Calculated properties

We ran DFT-r2SCAN on CeSm4N5 in I4/m and found that its first-neighbor distance r(Ce–N) is 2.45 angstrom and its first-neighbor distance r(Sm–N) is 2.50 angstrom.
We ran DFT-r2SCAN on Mg$_3$CuGa$_3$Ge$_2$ in P$\bar{6}$2m and found that its Re ε$_r$ at 633 nm wavelength is -6.1 and its imaginary part of the dielectric function at 633 nm is 48.
When BaInGe$_2$ in Pnma is calculated with DFT-r2SCAN, the free-carrier plasma energy without interband screening is 2.44 eV, the lowest principal unscreened plasma frequency is 1.21 eV, the lowest-energy plasmon is 11.49 eV, the solar absorptance α$_s$ (opaque) is 47 %, the daylight transmittance of a 10 nm film is 19 % and the spectral width of the indefinite-permittivity range is 0.00 eV.
When C$_7$H$_6$K$_3$N$_3$O$_4$PbS$_3$ in P2$_1$/m is calculated with r2SCAN+rVV10, the atomic volume is 15.6 A^3/atom.
When recoil-free γ-ray resonance absorption by iridium-193 in Zn$_2$NiIrO$_6$ in P2$_1$/c is calculated with DFT-r2SCAN, the Ir Mössbauer isomer shift with respect to iridium metal is 0.52 mm/s.
When MoFe$_{14}$Ge in Cmmm is calculated with DFT-r2SCAN, the spontaneous magnetization is 2.11 T and the spin polarization P at the Fermi energy is -28 %.
When α-IrSn$_4$ is calculated with DFT-r2SCAN, the stiffness matrix element C$_{11}$ is 147 GPa, the stiffness matrix element C$_{12}$ is 61.6 GPa, the stiffness matrix element C$_{13}$ is 54.8 GPa, the stiffness matrix element C$_{33}$ is 178 GPa, the stiffness matrix element C$_{44}$ is 54.6 GPa and the stiffness matrix element C$_{14}$ is 11.0 GPa.
When K2Hf(PO4)2 in P-3 is calculated with r2SCAN shifted to the HSE06 gap, the direct absorption onset at α = 1 μm⁻¹ is 7.14 eV, the calculated onset–gap separation (E$_{onset}$ − E$_{gap}$) is 0.36 eV, the direct absorption onset at α = 10 μm⁻¹ is 7.25 eV, the α at 589 nm (direct transitions only) is 0.00 per μm and the limiting efficiency of a 0.5-micrometre-thick solar cell based on the direct absorption spectrum is 0.0 %.
We ran DFT-r2SCAN on Mg$_8$NiCu$_2$ in C2/m and found that its orbital-resolved DOS at E$_F$ for Ni 3d (eV⁻¹ per Ni atom) is 0.50 and its orbital-resolved DOS at E$_F$ for Cu 3d (eV⁻¹ per Cu atom) is 0.040.
We ran DFT-r2SCAN on ordered BaHf$_{0.5}$Ti$_{0.5}$S$_3$ in R$\bar{3}$m and found that its hole effective mass in the ab plane is 0.62 m_0 and its effective mass of holes in the c direction is 1.4 m_0.
When Cs$_2$NaCaF$_6$ in Fm$\bar{3}$m is calculated with DFT-r2SCAN, the average Cs Bader charge is 0.92 e, the average Na Bader charge is 0.90 e, the average Ca Bader charge is 1.65 e and the average F Bader charge is -0.73 e.
When Mg$_3$ZrAu$_4$ in P4/mmm is calculated with DFT-r2SCAN, the bulk resistivity times mean free path along the axis where the product is largest is 16.1 ×10⁻¹⁶ Ω m².
When Sr$_3$OsO$_6$ in P$\bar{1}$ is calculated with DFT-r2SCAN, the logarithmic volume derivative of the magnetic moment is 0.16 and the B is 108 GPa.
We ran r2SCAN+rVV10 on C9H3N3 in P21 and found that its m$_h$ at 2° to [100] is 3.4 m_0, its hole mass along the b-axis is 4.5 m_0 and its hole effective mass m$_h$* at 2° from the (001) normal is 9.6 m_0.
We ran DFT-HSE06 on ZnCoMnF$_6$ in P$\bar{3}$1c and found that its calculated minimum direct band gap is 4.42 eV.
We ran DFT-r2SCAN on Sc$_2$HfSe$_4$ in C2/m and found that its Re ε$_r$ at 633 nm wavelength is 1.8 and its imaginary part of the dielectric function at 633 nm is 4.1.
When Au$_3$O$_2$(CO$_3$)$_2$ in P2$_1$/c is calculated with DFT-r2SCAN, the electron density-of-states effective mass is 5.9 m_0, the effective DOS N$_c$ (T = 300 K) is 3.6e+20 cm⁻³, the E(next same-spin CB) − E(lowest CB) is 0.00 eV, the valence-band hole effective mass is 4.6 m_0, the valence band DOS mass is 6.1 m_0 and the effective density of states at the valence band edge at room temperature is 3.7e+20 cm⁻³.
We ran DFT-r2SCAN on Rb$_2$CaPbF$_6$ in Fm$\bar{3}$m and found that its occupation n_2p per F atom is 5.7 and its band center ε_2p − E$_{VBM}$ of occupied F states is -2.72 eV.
We ran r2SCAN+rVV10 on C$_9$H$_5$NO$_3$ in Pbcn and found that its heat of formation is -0.17 eV atom⁻¹.
When HfZrPtCu in Amm2 is calculated with DFT-r2SCAN, the free-carrier plasma energy without interband screening is 3.29 eV, the lowest principal unscreened plasma frequency is 2.65 eV, the lowest-energy plasmon is 14.51 eV, the Q$_{LSP}$ (−ε′/ε″) at 633 nm is 0.23, the solar absorptance α$_s$ (opaque) is 42 % and the daylight transmittance of a 10 nm film is 28 %.
We ran DFT-r2SCAN on Ti$_8$In$_4$BN$_3$ in P$\bar{3}$m1 and found that its orbital-resolved DOS at E$_F$ for Ti 3d (eV⁻¹ per Ti atom) is 1.02, its orbital-resolved DOS at E$_F$ for In 5s (eV⁻¹ per In atom) is 0.023, its orbital-resolved DOS at E$_F$ for In 5p (eV⁻¹ per In atom) is 0.15, its orbital-resolved DOS at E$_F$ for B 2p (eV⁻¹ per B atom) is 0.076 and its orbital-resolved DOS at E$_F$ for N 2p (eV⁻¹ per N atom) is 0.028.
When NiIrAsO6 in P-31c is calculated with r2SCAN+U, the logarithmic volume derivative of the magnetic moment is 0.33 and the B is 153 GPa.
We ran DFT-r2SCAN on Ca$_2$Pd$_5$Ga$_4$ in Fmmm and found that its occupation n_4d per Pd atom is 9.3, its DOS-weighted average of E − E$_F$ over occupied Pd 4d states is -3.47 eV, its occupation n_4s per Ga atom is 1.3, its DOS-weighted average of E − E$_F$ over occupied Ga 4s states is -6.72 eV, its occupation n_4p per Ga atom is 2.3 and its DOS-weighted average of E − E$_F$ over occupied Ga 4p states is -3.08 eV.
When FeCu$_3$ in R$\bar{3}$m is calculated with DFT-r2SCAN, the spontaneous magnetization is 0.71 T and the spin polarization P at the Fermi energy is -37 %.